| Crystal | Case | Theory | Remark | Shift in adsorption energy vs. the clean surface (positive if weaker) [eV] |
|---|---|---|---|---|
| CH2CH2OH adsorbed on Mo(110) precovered with 2.3 (Cp) per nm² | 1.75 nm² cell | RPBE//rev-vdW-DF2 | the same calculation in rev-vdW-DF2 missed its lab check on clean surfaces; the clean surface was searched harder than the layer; the clean surface's cell may differ in width | 0.68 |
| AlCl3 adsorbed on Al-terminated RuAl(100) precovered with 1.9 dmbd per nm² | 1.61 nm² cell, dmbd: 2,3-dimethylbutadiene | rev-vdW-DF2 | this method missed its lab check on clean surfaces; the clean surface's cell may differ in width | 0.04 |
| COOH/Rh(211) with 1.7 acac nm⁻² preadsorbed | 1.78 nm² cell, acac: acetylacetonate | RPBE//rev-vdW-DF2 | the same calculation in rev-vdW-DF2 missed its lab check on clean surfaces; the clean surface's cell may differ in width | -0.19 |
| SiCl4* on Co/Si-terminated CoSi(100) bearing 0.6 pre-adsorbed 1,4-diisopropyl-1,4-diazabutadiene (iPr-dad) molecules per nm² | 1.56 nm² cell, iPr-dad: 1,4-diisopropyl-1,4-diazabutadiene | optB88-vdW//rev-vdW-DF2 | the same calculation in rev-vdW-DF2 missed its lab check on clean surfaces; the clean surface's cell may differ in width | -0.10 |
| SiCl4 on CoSi2(111), Si termination, precovered with 3.4 (Cp) per nm² | supercell area of 1.49 nm² | optB88-vdW//rev-vdW-DF2 | the same calculation in rev-vdW-DF2 missed its lab check on clean surfaces; the search may have missed a lower arrangement of the layer; the clean surface's cell may differ in width | -0.07 |
| C2(ads) on (Al,Co)-terminated CoAl(110) with I preadsorbed at 3.3 nm⁻² | supercell area of 0.91 nm² | r2SCAN+rVV10//rev-vdW-DF2 | the same calculation in rev-vdW-DF2 missed its lab check on clean surfaces; the program warned about an electronic state; the slab's lower magnetic state isn't used | -0.20 |
| SiH3CH3 adsorbed on Si-terminated MnP-type RhSi(011) (axes b < a < c) precovered with 4.4 PF3 per nm² | supercell area of 1.58 nm² | r2SCAN+rVV10//rev-vdW-DF2 | the same calculation in rev-vdW-DF2 missed its lab check on clean surfaces; it binds differently on the clean surface | 0.26 |
| SiH3CH3 adsorbed on Ni-terminated δ-Ni2Si(100) (axes b < a < c) precovered with 7.6 CH3 per nm² | supercell area of 1.05 nm² | RPBE//rev-vdW-DF2 | the same calculation in rev-vdW-DF2 missed its lab check on clean surfaces; it may split as it lands; it binds differently on the clean surface | 1.17 |
| Si2Cl6 on Mo3Si(110) with Si termination and an Br precoverage of 5.9 per nm² | supercell area of 1.35 nm² | RPBE//rev-vdW-DF2 | the same calculation in rev-vdW-DF2 missed its lab check on clean surfaces; it binds differently on the clean surface | -0.56 |
| Si2H6 adsorbed on Si-terminated NbSi2(10-12) precovered with 7.8 CH3O per nm² | 1.53 nm² cell | RPBE//rev-vdW-DF2 | the same calculation in rev-vdW-DF2 missed its lab check on clean surfaces; the surface itself rearranges; an adsorbed state may be short-lived; it may split as it lands; it binds differently on the clean surface | 0.28 |
| adsorbed H2O on Ru(0001) bearing 1.3 preadsorbed 1,1,1,5,5,5-hexafluoroacetylacetonate (hfac) groups per nm² | 1.59 nm² cell, hfac: hexafluoroacetylacetonate | optB88-vdW//rev-vdW-DF2 | the same calculation in rev-vdW-DF2 missed its lab check on clean surfaces; the clean surface's cell may differ in width | -0.59 |
| Ti(N(CH3)2)2Cl2 adsorbed on Al-terminated γ-TiAl(110) precovered with 7.3 Cl per nm² | supercell area of 1.37 nm² | r2SCAN+rVV10//rev-vdW-DF2 | the same calculation in rev-vdW-DF2 missed its lab check on clean surfaces; the surface itself rearranges; the layer rearranges into a lower form than its reference; the layer has a lower arrangement that the search missed; the search may have missed a lower arrangement of the layer; may include a further rebuilding of the surface; the layer is metastable; the slab's lower magnetic state isn't used; it binds differently on the clean surface | 1.58 |